{"formula": "Sr4SbBiO", "sg": "I4mm", "xc": "SevenNet-0 (machine-learned potential)", "second-order elastic constant C44 [GPa]": 4.35, "polycrystalline Poisson's ratio ν (Hill average)": 0.350, "isotropic aggregate VP [km/s]": 3.010, "transverse sound velocity vt of the polycrystalline aggregate [km/s]": 1.447, "Debye temperature ΘD from the average sound velocity [K]": 152.5}
{"formula": "InGa₆Sb₇", "sg": "R3m", "xc": "r²SCAN", "theoretical density [g/cm^3]": 5.528, "nearest-neighbor distance averaged over all atoms [angstrom]": 2.664, "unit-cell parameter a [angstrom]": 4.379, "c-axis lattice parameter [angstrom]": 75.18, "average Sb-site bond length (4 nearest neighbors) [angstrom]": 2.684}
{"formula": "Lu₃InN", "sg": "Pm-3m", "case": "constrained to the Sc₃InN lattice", "xc": "r²SCAN", "nearest-neighbor distance averaged over all atoms [angstrom]": 2.412, "average Lu-site bond length (2 nearest neighbors) [angstrom]": 2.227}
{"formula": "Nb₄Ti₂Mo₃", "sg": "P-3m1", "xc": "MACE-MPA-0 (machine-learned potential)", "volume per atom [Å^3/atom]": 17}